GGA-PBEsol gives RbUCuS₃ in No. 63 an average DOS within approximately ±0.4 eV of the Fermi level of 0.964 states/eV per atom, a spin polarisation near the Fermi level of 96.91 % and a max. atomic spin moment ms of 1.770 Bohr magnetons.
r²SCAN gives neutral boron in an interstitial position in CrMnRh₆ in No. 187 (supercell of 24 atoms) an average DOS within approximately ±0.4 eV of the Fermi level of 1.134 states/eV per atom, a spin polarisation near the Fermi level of 35.51 %, a total magnetic moment per cell of 15.5 Bohr magnetons and a max. atomic spin moment ms of 3.830 Bohr magnetons.